First-principles data

WTiS2Te2 (P-6m2), Se substituting for Te, 1 in 8 by PET-OMat-S (machine-learned potential) (remark: doubtful: it includes the strain energy of another functional's geometry) -> energy of substitution -0.9 eV
trigonal Ce2ZrS6 (P-3m1), La replacing Ce (LaCe), substitution level 1/8 by r2SCAN -> energy of substitution 0.2 eV
monoclinic ordered Ta0.5Nb0.5As0.25P0.75 (C2), W replacing Ta (WTa) (site 2 of 2), substitution level 1/8 by PET-MAD-S 1.6 (machine-learned potential) -> energy of substitution 1.3 eV
rhombohedral Al2O3 (R-3), N replacing O (NO), substitution level 1/24 by MACE-MPA-0 (machine-learned potential) -> energy of substitution 5.1 eV
rock-salt ZrN (Fm-3m), B replacing N (BN), substitution level 1/16 by r2SCAN+rVV10 (remark: doubtful) -> energy of substitution 2.3 eV
rhombohedral Ti4NbAl2C3 (R3m), S replacing C (SC) (site 1 of 3), substitution level 1/12 by SevenNet-l3i5 (machine-learned potential) -> energy of substitution 0.1 eV
orthorhombic TiGeO4 (Cmmm), Pd replacing Ge (PdGe), substitution level 1/4 by r2SCAN (remark: doubtful) -> energy of substitution 4.0 eV
trigonal SnSi2Ge3 (P3m1), Ga replacing Sn (GaSn), substitution level 1/4 by PET-OMat-S (machine-learned potential) -> energy of substitution -0.1 eV
NiSnSb2 (R3m), In substituting for Ni, 1 in 7 by PET-OMat-S (machine-learned potential) -> energy of substitution -0.8 eV
monoclinic ordered Sn0.2Si0.3Ge0.5 (Cm), Al replacing Sn (AlSn) (site 2 of 2), substitution level 1/6 by r2SCAN (remark: doubtful: it includes the strain energy of another functional's geometry) -> energy of substitution -0.2 eV
tetragonal Ga2BiSe4 (P4/nnc), Zn replacing Ga (ZnGa) (site 1 of 2), substitution level 1/8 by SevenNet-0+D3(BJ) (machine-learned potential) -> energy of substitution 0.5 eV
KPt2Se3 (R-3m), Au substituting for Pt (6-fold site), 1 in 8 by PW91 (remark: doubtful: it includes the strain energy of another functional's geometry) -> energy of substitution 1.5 eV
orthorhombic ordered Ge0.5Si0.5O2 (C222_1), N replacing O (NO) (site 2 of 2), substitution level 1/16 by SCAN (remark: doubtful: it includes the strain energy of another functional's geometry) -> energy of substitution 4.9 eV
tetragonal CdAl2S4 (I4_1/amd), Zn replacing Cd (ZnCd), substitution level 1/4 by PBEsol (remark: doubtful) -> energy of substitution -0.4 eV
trigonal HfPtSe2Te2 (P3m1), Bi replacing Te (BiTe) (next to 3 Pt), substitution level 1/8 by r2SCAN+D3(BJ)-ATM (remark: doubtful: it includes the strain energy of another functional's geometry) -> energy of substitution 0.6 eV
HgSe (P3221), Cd substituting for Hg, 1 in 12 by WC (remark: doubtful: it includes the strain energy of another functional's geometry) -> energy of substitution -0.7 eV
monoclinic ordered Ge0.25Si0.75 (P2/m), B replacing Si (BSi) (next to 1 Ge and 3 Si), substitution level 1/24 by PET-OMAD-S (machine-learned potential) -> energy of substitution 0.4 eV
trigonal TiMoS3Te (P3m1), Fe replacing Ti (FeTi), substitution level 1/4 by rev-vdW-DF2 (remark: doubtful) -> energy of substitution 1.5 eV
Ni, Mn at a substitutional site (MnNi), substitution level 1/27 by SevenNet-l3i5 (machine-learned potential) -> energy of substitution -0.5 eV
4H-CdI2, Te replacing I (TeI) (site 1 of 2), substitution level 1/16 by r2SCAN+D4 (remark: doubtful: it includes the strain energy of another functional's geometry) -> energy of substitution 2.1 eV
t-PtBi2, Ge replacing Bi (GeBi) (site 2 of 3), substitution level 1/18 by WC (remark: doubtful: it includes the strain energy of another functional's geometry) -> energy of substitution 0.2 eV
trigonal ordered In0.25Ga0.75Se0.75S0.25 (P3m1), Cd replacing In (CdIn), substitution level 1/4 by PET-MAD-S 1.6+D3(BJ) (machine-learned potential) -> energy of substitution 0.7 eV
α-quartz GeO2 (P3121), N substituting for O, 1 in 18 by r2SCAN+D3(BJ) -> energy of substitution 4.6 eV
Al7P2As5 (R3m), Be substituting for Al (site 1 of 7), 1 in 21 by PBEsol (remark: doubtful: it includes the strain energy of another functional's geometry) -> energy of substitution 1.4 eV
trigonal TaSn2S5Se (P3m1), Br replacing S (BrS) (site 4 of 5), substitution level 1/20 by PBE (remark: doubtful: it includes the strain energy of another functional's geometry) -> energy of substitution -0.3 eV
rhombohedral ordered SnZr0.5Ti0.5O3 (R3m), In replacing Zr (InZr), substitution level 1/4 by PW91 (remark: doubtful: it includes the strain energy of another functional's geometry) -> energy of substitution 6.9 eV
trigonal GeSi2 (P-3m1), P replacing Ge (PGe), +1% equibiaxial strain in (0001) ∥ cubic {111}, replacing 1 in every 8 by LDA (remark: doubtful: it includes the strain energy of another functional's geometry) -> energy of substitution 0.3 eV
rhombohedral ordered Ga0.5Al0.5 (R-3m), Hg replacing Ga (HgGa), substitution level 1/25 by PBEsol (remark: doubtful) -> energy of substitution 0.3 eV
trigonal HfZr2CN2 (P3m1), P replacing N (PN) (next to 3 Hf and 3 Zr), substitution level 1/8 by r2SCAN -> energy of substitution 3.1 eV
monoclinic ordered Sn1.5Ge0.5SiN4 (Pm), Sb replacing Si (SbSi) (site 1 of 2), substitution level 1/4 by LDA (remark: doubtful) -> energy of substitution 4.9 eV
trigonal GaAlCO (P3m1), Zn replacing Al (ZnAl), substitution level 1/9 by PET-MAD-S 1.6 (machine-learned potential) -> energy of substitution 0.6 eV
NbMoB4 (Pmmm), Cl substituting for B (site 1 of 2), 1 in 16 by PBEsol -> energy of substitution 6.7 eV